{"formula": "Ti(N(CH3)2)3Cp adsorbed on Si-terminated C54-TiSi2(111)", "xc": "rev-vdW-DF2", "change in zero-point energy upon adsorption [eV]": 0.09, "net Bader charge of the adsorbate [e]": -0.09, "adsorbate-induced work function change, one adsorbate per 1.82 nm² [eV]": -1.30, "highest harmonic vibrational frequency of the adsorbate [cm-1]": 3149}